Simulation summary

1. Pd13Te3 in No. 227, (110) face: RPBE (remark: on the Pd4Te side of (110), next to Pd) RPBE activation energy for CH4 dissociation from the gas phase 1.00 eV, CH4 dissociation TS energy (RPBE) 1.00 eV, RPBE dissociative adsorption energy of CH4 (adjacent fragments) 0.68 eV
2. YI2 in No. 164: r²SCAN+rVV10 shear modulus 11 GPa, Young's modulus E 28 GPa
3. La6CuW2O13Cl5 in P-1: r²SCAN+rVV10 shear modulus 49 GPa, Young's modulus E 127 GPa
4. cesium metatitanate in No. 63: r²SCAN calculated density 5.06 g cm⁻³, decomposition energy (negative if stable) 17 meV atom⁻¹, cohesive energy Ec 5.03 eV per atom